## sanmartinite (zinc tungstate), uniaxial [001] strain of +2.4%, laterally clamped
SevenNet-0 (machine-learned potential) results
strain energy: 4.984 meV/atom
longitudinal stress in uniaxial tension (+) or compression (−): 5.668 GPa